Simulation summary

An ordered monolayer of the alcohol C8H18O (R-OH → RO* + H*, R = octyl, H* on a surface anion) on bare rutile GeO2(110) was studied in BEEF-vdW on rev-vdW-DF2 geometries (remark: this kind of calculation missed its lab check; sensitive to the slab's thickness; at one density or more, protons moved, so the layer isn't quite the equation's product), where its packing density with the lowest energy per molecule among 2.8, 3.74 and 4.2 equals 2.80 molecules/nm².
Within BEEF-vdW on rev-vdW-DF2 geometries, an ordered monolayer of the thiol C12H10S (R-SH → RS* + ½ H2, R = biphenyl-4-yl) on bare Al(111) (remark: this kind of calculation missed its lab check) is found to have a packing density with the lowest energy per molecule among 3.63, 4.15 and 4.84 of 3.63 molecules/nm².
An ordered monolayer of the phosphonic acid C12H27O3P (R-PO(OH)2 → RPO3H* + ½ H2, R = dodecyl) on clean RuAl(110) surface was studied in r2SCAN+rVV10 on rev-vdW-DF2 geometries (remark: this kind of calculation missed its lab check; r2SCAN+rVV10's magnetism here may be an artefact), where its packing density with the lower energy per molecule (3.19 vs. 3.99) equals 3.19 molecules/nm².
An ordered monolayer of the alcohol C10H5F17O (R-OH → RO* + ½ H2, R = 1H,1H,2H,2H-perfluorodecyl) on clean cobalt (0001) surface was studied in r2SCAN+rVV10 on rev-vdW-DF2 geometries (remark: this kind of calculation missed its lab check), where its packing density with the lowest energy per molecule among 2.72, 3.17 and 3.81 equals 3.81 molecules/nm².